formula & space group & system & functional & result \\
\hline
cubic PtGeTe & P2$_1$3 & - & LDA & theoretical maximum bandgap in the neighbourhood of the Fermi energy 0.201 eV; theoretical electronic gap between occupied and empty levels 0.201 eV \\
MAX-phase Ti$_2$GaC & - & - & GGA-PBEsol & electronic density of states near the Fermi level (within about 0.4 eV) 0.382 states/eV per atom \\
USb & Pm-3m & (110) surface, 13.0 Å film & PBEsol+SOC & electronic density of states near the Fermi level (within about 0.2 eV) 2.556 states/eV per atom; largest local magnetic moment (spin contribution) 2.346 Bohr magnetons; maximum on-site orbital magnetic moment (absolute value) 2.714 Bohr magnetons \\
monoclinic InGa$_2$AlS$_6$ & C2/c & - & r²SCAN+SOC & atomic volume 20 Å³ per atom \\